Experiment gives Ag2GeO3 (phase not stated) a band gap of 1.8 eV.
Q: What does r²SCAN give for silver metagermanate (P2_12_12_1)?
A: The theoretical Eg is 0.41 eV.